DFT results

[PBEsol] tetragonal W5V3 (space group P4/mmm), neutral vanadium vacancy (site 1 of 2), 32-atom host supercell: N(E) within ~0.4 eV of EF = 0.692 states/eV per atom
[HSE06] tetragonal Al4Au3MgCa2 (space group P-4m2), neutral H in an interstitial position, 30-atom host supercell: N(E) within ~0.4 eV of EF = 0.392 states/eV per atom
[HSE06] cubic Cu3Ir4O12 (space group Im-3), Au incorporated on the Cu sublattice, 1/6 substitution: N(E) within ~0.4 eV of EF = 0.375 states/eV per atom
[PBEsol] monoclinic Ru2USi2 (space group C2/m), Y incorporated on the U sublattice, 1/6 substitution: energy of substitution = -1.62 eV
[r2SCAN] tetragonal Ga2Se2Te (space group I41md), Zn incorporated on the Ga sublattice, 1/16 substitution: a = 7.326 angstrom, c = 10.85 angstrom, average of the 4 shortest interatomic distances from the doping site = 2.518 angstrom, relative change in mean atomic volume = -0.227 %
[HLE16] trigonal Ba2H3I (space group P-3m1): calculated E_gap = 3.19 eV
[r2SCAN] LaBi2Sc3O9 (space group Cm): hole effective mass mh* harmonically averaged over directions = 1.308 m_0
[HISS] monoclinic Cu2UBa2S5 (space group C2/m), neutral S vacancy (site 3 of 3), 30-atom host supercell: calculated largest energy gap near the Fermi level = 0.661 eV, calculated E_gap (HOMO-LUMO) = 0.661 eV, total spin moment per cell = 6 μB, largest on-site spin moment = 1.883 μB